Calculated properties

[r²SCAN] amorphous phase of In-Ga-Zn-O with 3:1:1 cation stoichiometry, O atom (bonded to 3 In; 2.07 Å from the defect) at interstitial H (charge -1; as a hydroxyl; nearest metals In at 2.6 Å, Zn at 2.8 Å, In at 2.8 Å, In at 2.9 Å and In at 3.0 Å) (remark: such values missed their lab check; a learned potential made the glass; it may ionize in a larger cell; metals trap two of the electrons, and in HSE06 such forms are almost never as stable as charge +1; includes a lasting rearrangement of the glass): quadrupole coupling C_Q of ¹⁷O = 3.43 MHz, field-gradient asymmetry η = 0.31
[HSE06-D3(BJ)//r2SCAN+rVV10] Ge(001)-2x1:H, reaction SiH3CH3(g) + H* → SiH2CH3* + H2(g) (exchange with a surface group; the two bonds swap partners) at a surface Ge atom, periodic surface cell, 2.56 nm² (remark: not checked against measurements): activation barrier (from the adsorbed state) = 2.29 eV, transition-state energy (relative to the separated reactants) = 1.92 eV, reverse barrier (from the adsorbed products) = 2.42 eV, overall barrier (largest rise from any state to a later one, desorption included) = 2.29 eV
[r²SCAN] substitutional vanadium on an ruthenium site in a-Ru72B28, average over sites (remark: not checked against measurements; a learned potential made the glass; sites were chosen for an easy hop of the host's atom): binding energy to a neighbouring Ru vacancy (positive if they attract) = -0.02 eV, barrier to hop into a neighbouring Ru vacancy = 0.62 eV
[rev-vdW-DF2//r2SCAN+rVV10] AgCl (100) surface, reaction Ag(CO)* + CO(g) → Ag(CO)2* at a top Ag atom (originally bonded to 4 Cl), 1.81 nm^2 surface supercell (remark: not checked against measurements; a state may be metastable; the whole slab distorted, so it may not be the real surface): reaction energy of the ligand's uptake = -0.16 eV
[harmonic transition-state theory on RPBE//rev-vdW-DF2] elementary step SiHCl3* → SiCl3* + H* on CoSi2(111) (Si termination) with 1,4-diisopropyl-1,4-diazabutadiene pre-adsorbed at 0.7 per nm², 1.49 nm² cell, iPr-dad: 1,4-diisopropyl-1,4-diazabutadiene (remark: DFT didn't follow the whole path; may be too fast, as any rise to the separated fragments isn't counted; the reactant is unbound in this method, so this means little): log10 of the forward rate constant in s⁻¹ (200 °C) = 4.4, log10 of the forward rate constant in s⁻¹ (300 °C) = 5.7, log10 of the forward rate constant in s⁻¹ (400 °C) = 6.7
[optB86b-vdW on r2SCAN geometries] Al3Sc (space group Pm-3m), Sb migration by the vacancy mechanism, on Al's site, paired with a vacancy of Al (remark: the same calculation in r2SCAN missed its lab check): activation energy of diffusion at a fixed vacancy concentration = 0.62 eV
[RPBE ΔSCF on r2SCAN+rVV10 geometries] bare Al(111), C atom (in C6H5CoO; bonded to O and Co) of the adsorbed product of the step CoCp(CO)2 → Co(C5H5)(CO)* + CO*, coverage 0.91 per nm² (remark: its lab check passed, but had no case like this; the product may have lower forms): core-level C 1s binding energy (from the Fermi level, calibrated to one measured line) = 286.21 eV
[r2SCAN+rVV10] CuSbP2S6 monolayer, CuInP2S6 structure type, polarization up, relaxed from polar initial positions (remark: another form is lower than the polar one): lattice constant = 6.208 Å
[PBE0-D3(BJ)//ωB97X-D3(BJ)] Rh(NH2)3F3···NH3 precursor complex on the gas-phase protolysis pathway to Rh(NH2)4F2 + HF, multiplicity = 2 (remark: not checked against measurements; spin-contaminated): enthalpy at 298 K relative to the separated reactants = -52.9 kJ/mol
[PBE0-D3(BJ)/SMD//B3LYP-D4] H3O⁺-assisted cleavage of the Si–O bond by HF in water for the SiH(GeH3)2-OH cluster model of SiGe, 3 more explicit waters, c(etchant) = 1 mol/L, etchant preassembled, direct reaction with no adduct, alternative to the lowest route found (remark: this method missed its lab check): Gibbs energy barrier at 25 °C (largest rise from the reactants or any minimum reached first) = 49.4 kJ/mol
[r²SCAN] N_O + H near the interface of amorphous HfO2 on amorphous In3GaZn2O8, 2.6 Å into the a-In3GaZn2O8 from interface 1 (remark: one site in one model; shallow levels aren't counted; the passivant doesn't stay bonded at the defect; a nearby site is lower; a lower state of another sort isn't counted; includes a wider rearrangement of the stack; a more oxidized form may be more stable): stable charge with the Fermi level at the VBM of amorphous In3GaZn2O8 = 6 e, stable charge with the Fermi level at the CBM of amorphous In3GaZn2O8 = 0.00 e
[r2SCAN+rVV10] 0°-aligned MgCl2-on-HfS2 heterobilayer with AbC-BcA stacking order, stacking notation starts at the bottom, capitals mark anions, common in-plane lattice imposed on the layers (remark: not checked against measurements): energy relative to AbC AbC stacking = 6.40 meV per unit cell, interlayer spacing between the facing atomic planes = 3.162 Å, electrostatic potential step (vacuum above minus below) = 56.9 mV, interlayer shear mode of rigid layers = 15.6 cm-1, interlayer breathing mode of rigid layers = 37.3 cm-1, electron transfer from the lower layer to the upper = -1.47 ×10¹² cm⁻²
[r2SCAN-D4//ωB97X-D3(BJ)] the reactant complex of the gas-phase ligand exchange ZrHCl3 + BH3 → ZrH2Cl2 + BH2Cl, singlet (remark: not checked against measurements): enthalpy at 298 K relative to the separated reactants = -226.2 kJ/mol
[r2SCAN with HSE06 band edges] Ga7AlAs8 (space group F-43m), Au on Ga's site, an ordered alloy, on the 4a site with 4 As neighbours at a mean 2.46 Å, in the growth that favours it most, with chemical potentials relative to the elements of 0 eV for Au and -0.83 eV for Ga (remark: not checked against measurements): formation energy with Fermi level at valence band top (charge -1) = 2.04 eV, formation energy with Fermi level at valence band top (charge -2) = 2.99 eV, formation energy with Fermi level in mid gap = 1.29 eV
[r²SCAN] amorphous phase of In-Ga-Zn-O with 1:2:1 cation stoichiometry, O atom (bonded to 2 Ga and 1 Zn at 1.82 to 1.97 Å), melt-quench model no. 5, without defects (remark: such values missed their lab check; a learned potential made the glass; the sign means little, as η is near 1): quadrupole coupling C_Q of ¹⁷O = -5.37 MHz, field-gradient asymmetry η = 0.93
[DD-r2SCAN] low quartz (SiO2), pair made of Si-site B and a K interstitial, ground-state structure at each charge state q (remark: the supercell may bias an open shell's anisotropy; not checked against measurements): lowest principal value of the elastic dipole (positive if it expands the crystal) (charge +1, Fermi level at the valence band top) = -2.8 eV, middle principal value of the elastic dipole (positive if it expands the crystal) (charge +1, Fermi level at the valence band top) = 11.3 eV, highest principal value of the elastic dipole (positive if it expands the crystal) (charge +1, Fermi level at the valence band top) = 16.3 eV
[HSE06 on r2SCAN geometries] In2O3 in the amorphous state, O atom (bonded to 4 In; 3.57 Å from the defect) at an O vacancy holding one H (charge +1; as H on metal; the missing O was bonded to 4 In; nearest metals In at 2.0 Å, In at 2.3 Å, In at 2.4 Å, In at 2.8 Å and In at 4.0 Å) (remark: such values missed their lab check; a learned potential made the glass): quadrupole coupling C_Q of ¹⁷O = -2.85 MHz
[r2SCAN+rVV10] clean Cu(110), band of the antisymmetric C-H stretch of CH3 bonded to N (4 modes per cell) at the reacting site after the step SiMe3(NMe2) → SiMe3* + NMe2*, supercell cross-section 1.1 nm² (remark: not checked against measurements; the product may have lower forms): infrared intensity (per cell, field normal to the surface) = 37 km/mol
[optB88-vdW//rev-vdW-DF2] HI adsorbed on N(CH3)2-precovered Mo(110) with 4.5 N(CH3)2 per nm², cell cross-section 1.12 nm^2 (remark: the same calculation in rev-vdW-DF2 missed its lab check on clean surfaces; the layer rearranges into a higher form than its reference, and a lower one may exist; an adsorbed state may be short-lived): change in adsorption energy from the clean surface (positive if weaker) = 0.39 eV
[HISS + one-dimensional multiphonon theory with HSE06 coupling] cuprite (Cu2O), Cu-site Mg, overall spin moment 1 μB when the defect charge is 0, 0 μB when it is -1, metastable arrangement when it is 0 (remark: from an extrapolated curve; such values missed their lab check badly, and real capture can be far faster): direct multiphonon capture cross-section at 300 K (electron capture at charge 0) = 2.8e-16 cm²
[ωB97X-D3(BJ)] the reactant complex of the gas-phase oxidative addition NiCl2 + SiH2Cl2 → NiH(SiHCl2)Cl2, triplet: Si-H distance (bond that the reaction breaks) = 1.47 Å, Si-H Mayer bond order (bond that the reaction breaks) = 0.95, Ni-Si distance (bond that the reaction forms) = 3.52 Å, Ni-Si Mayer bond order (bond that the reaction forms) = 0.00, Ni-H distance (bond that the reaction forms) = 3.75 Å, Ni-H Mayer bond order (bond that the reaction forms) = 0.00
[RPBE] single Ge atom adsorbed on Zn(0001) (remark: the same calculation in r2SCAN+rVV10 missed its lab check on barriers): hopping diffusion barrier in the easiest direction = 0.082 eV
[ωB97X-D3(BJ)] gas-phase reaction Mo(MeCp)(CO)(NO) + Si(OH)(CH3)(OSiH3)2 → MoH(OSi(CH3)(OSiH3)2)(MeCp)(CO)(NO), second reactant: a molecular model of a silanol beside a methyl; surface modeled: a low-k organosilicate (remark: the path may end in a higher isomer of the product): reaction entropy at 298 K and 1 bar = -223.1 J/(mol K), zero-point contribution to the reaction enthalpy = 0.3 kJ/mol
[r²SCAN] alpha-Al2O3 (space group R-3c, no. 167), pair made of O-site F and Al-site Y, ground-state structure at each charge state q (remark: not checked against measurements): lowest principal value of the elastic dipole (positive if it expands the crystal) (charge -1, Fermi level at the valence band top) = 12.4 eV, middle principal value of the elastic dipole (positive if it expands the crystal) (charge -1, Fermi level at the valence band top) = 34.4 eV, highest principal value of the elastic dipole (positive if it expands the crystal) (charge -1, Fermi level at the valence band top) = 44.3 eV
[LAK on r2SCAN geometries] Zn2SnO4 (P4122) with Mo on 6.25% of the Zn sites (1.5×10²¹ cm⁻³), periodic array of neutral dopants, site beside 6 O, at the undoped r2SCAN lattice, no spin-orbit coupling (remark: not checked against measurements): calculated mean energy of the majority-spin impurity band in the gap (above the valence band edge) = 1.77 eV, calculated bottom of the majority-spin impurity band in the gap (above the valence band edge) = 1.58 eV, calculated top of the majority-spin impurity band in the gap (above the valence band edge) = 1.91 eV, filling of the majority-spin impurity band in the gap = 100 %, share on Mo of the majority-spin impurity band in the gap = 78 %, share on Mo's neighbors of the majority-spin impurity band in the gap = 13 %
[r2SCAN+rVV10] clean Co(0001), reaction NMe2* + H* → HNMe2 (ligand's removal by adsorbed hydrogen; following HNMe2 → NMe2* + H*), periodic surface cell, 0.84 nm² (remark: not checked against measurements): reaction energy (to the separated products) = 1.31 eV, reaction energy (to the adsorbed products, before desorption) = 0.09 eV, desorption energy of the gaseous product = 1.22 eV
[rev-vdW-DF2] Cl* + SiH4* → HCl* + SiH3* on Si-terminated Mo5Si3(110) (remark: this method missed its lab check; only an estimate, as no saddle converged): activation barrier from the separately adsorbed reactants = 2.00 eV
[PBEsol on r2SCAN geometries] IrO2 (space group P42/mnm), dissolved Zr, rich limits set by the pure elements or spontaneous vacancies, ignoring other compounds (remark: the same calculation in r2SCAN missed its lab check; this route is in doubt): equilibrium activation energy of diffusion by Ir vacancies, from its most stable site (Ir-rich) = 7.62 eV, equilibrium activation energy of diffusion by Ir vacancies, from its most stable site (O-rich) = 4.97 eV
[rev-vdW-DF2] transition-state structure for H diffusing into Al3Ti(110) (Al termination), H coverage 1.4 atoms/nm², between the most stable subsurface sites at depths of up to 2.15 Å and 2.15–5 Å: largest displacement of a host atom = 0.29 Å, strain energy of the host lattice = 0.15 eV
[r2SCAN molecular dynamics] (100)-oriented Si slab with a 2×1 reconstruction and every dimer atom singly terminated by Br, one impact of a neutral 75 eV Ar atom, normal incidence, aimed 0.1 Å from the highest Si atom, on a line passing 0.77 Å from an Br 2.1 Å above the top and 0.10 Å from an Si at the top, slab at 0 K, depths below the host's highest atom, negative above it (remark: one trajectory, not a mean): distance from the projectile to its nearest atom (at 0.7 fs) = 3.85 Å, distance from the projectile to its nearest atom (at 4.1 fs) = 3.22 Å, distance from the projectile to its nearest atom (at 7.5 fs) = 2.59 Å, distance from the projectile to its nearest atom (at 11 fs) = 1.99 Å, distance from the projectile to its nearest atom (at 14.7 fs) = 1.47 Å, distance from the projectile to its nearest atom (at 17.4 fs) = 1.35 Å
[binary-encounter-Bethe (BEB) theory on Hartree-Fock orbitals with an ωB97M-V threshold] gaseous Hf(iPr)(NMe2)3, name: tris(dimethylamido)(isopropyl)hafnium (remark: not checked against measurements): peak total electron-impact ionization cross section = 35.7 Å², electron energy at the peak of the ionization cross section = 75 eV
[DD-r2SCAN] baddeleyite (ZrO2), Zr-site Pt, overall spin moment 1 μB when the defect charge is -3, 0 μB when it is -4, metastable arrangement when it is -3 (remark: it has rearranged away from the named sites; one charge is never the lowest (negative U)): mass-weighted displacement ΔQ between the charge states (-3/-4) = 4.93 amu^½ Å, largest displacement of an atom between the charge states (-3/-4) = 0.33 Å